fluorite CdF₂ by PBEsol => highest zone-centre vibration of the computed cell 301.2 cm⁻¹